DFT results

## CrMo3C2N2 (P3m1), neutral Mo vacancy (next to 6 C), 32-atom cell, from the pure elements
HSE06 results
remark: doubtful: it includes the strain energy of another functional's geometry
formation energy: 4.51 eV

## Li2SrSe2 (P-3m1), neutral Se vacancy, 30-atom cell, from the pure elements
SOGGA results
formation energy: 4.39 eV

## CdAgLaP2 (#156), neutral cadmium vacancy (V_Cd), 45-atom cell, from the pure elements
r2SCAN results
formation energy: 2.24 eV

## In7P4Sb3 (P1), neutral Sb vacancy (site 1 of 3), 28-atom cell, from the pure elements
HSE06 results
remark: doubtful: it includes the strain energy of another functional's geometry
formation energy: 2.37 eV

## AlScN2 (#10), neutral aluminum vacancy (V_Al) (site 1 of 2), 48-atom cell, from the pure elements
r2SCAN results
formation energy: 7.78 eV

## V3C (#59), neutral carbon vacancy (Vac_C), 32-atom cell, C-rich
r2SCAN results
formation energy: 2.25 eV

## Ti3Cu2O8 (#12), neutral titanium vacancy (V_Ti) (site 1 of 2), 26-atom cell, from the pure elements
PBEsol results
remark: not the ground state; doubtful
formation energy: 11.00 eV

## TiHf3Se8 (#164), neutral titanium self-interstitial (Ti_i), 36-atom cell, from the pure elements
rVV10 results
formation energy: -0.56 eV

## Ta4CuGa (P4/mcc), neutral O interstitial, 24-atom cell, from the pure elements
r2SCAN results
formation energy: -2.90 eV

## CuPtPS2 (#36), neutral sulfur vacancy (V_S) (next to 2 Cu and 2 Pt), 30-atom cell, from the pure elements
HSE06 results
remark: doubtful: it includes the strain energy of another functional's geometry
formation energy: 2.02 eV

## AlZnCuNi (#99), neutral copper-on-zinc antisite defect (Cu_Zn), 32-atom cell, from the pure elements
BLYP results
remark: doubtful: it includes the strain energy of another functional's geometry
formation energy: -0.01 eV

## Ga3InP3Sb (#6), neutral gallium-on-indium antisite defect (Ga_In), 32-atom cell, from the pure elements
PBEsol results
formation energy: -0.47 eV

## RuCoP2 (#11), neutral phosphorus-on-cobalt antisite defect (P_Co), 32-atom cell, from the pure elements
vdW-DF-cx results
remark: doubtful: it includes the strain energy of another functional's geometry
formation energy: 2.99 eV

## Zn8SeTe7 (#156), neutral zinc vacancy (V_Zn) (site 3 of 8), 48-atom cell, from the pure elements
LDA results
remark: doubtful: it includes the strain energy of another functional's geometry
formation energy: 2.61 eV

## GaRbSbH (#156), neutral neon interstitial (Ne_i), 36-atom cell, from the pure elements
MS0 results
remark: doubtful: it includes the strain energy of another functional's geometry
formation energy: 0.64 eV

## Al3GaIn3P7 (#8), neutral phosphorus vacancy (V_P) (site 7 of 7), 42-atom cell, from the pure elements
HSE06 results
remark: doubtful: it includes the strain energy of another functional's geometry
formation energy: 2.61 eV

## Bi4Sc5Te (#87), neutral bismuth vacancy (V_Bi), 30-atom cell, from the pure elements
optB88-vdW results
remark: doubtful: it includes the strain energy of another functional's geometry
formation energy: 3.16 eV

## Pd4Te5S3 (P3m1), neutral Pd vacancy (site 4 of 4), 36-atom cell, from the pure elements
r2SCAN+rVV10 results
formation energy: 1.09 eV

## AlInS2 (#140), neutral aluminum self-interstitial (Al_i), 32-atom cell, from the pure elements
HSE06 results
remark: doubtful: it includes the strain energy of another functional's geometry
formation energy: 2.56 eV

## Ca5Ge3 (#140), neutral helium interstitial (He_i), 32-atom cell, Ge-rich
OFR2 results
remark: doubtful: it includes the strain energy of another functional's geometry
formation energy: 0.49 eV

## PdPt3Ca2Si4 (#21), neutral platinum self-interstitial (Pt_i), 30-atom cell, from the pure elements
MACE-MPA-0 (machine-learned potential) results
formation energy: 0.65 eV

## Ga6P3AsSb2 (#156), neutral gallium vacancy (V_Ga) (site 4 of 6), 36-atom cell, from the pure elements
PBEsol+D3(BJ) results
remark: doubtful: it includes the strain energy of another functional's geometry
formation energy: 4.06 eV

## CsC2O2 (#12), neutral hydrogen interstitial (H_i), 40-atom cell, from the pure elements
r2SCAN results
formation energy: 1.62 eV

## Mo4Zr4CN7 (#6), neutral nitrogen vacancy (V_N) (site 1 of 7), 32-atom cell, from the pure elements
HSE06 results
remark: doubtful: it includes the strain energy of another functional's geometry
formation energy: 2.57 eV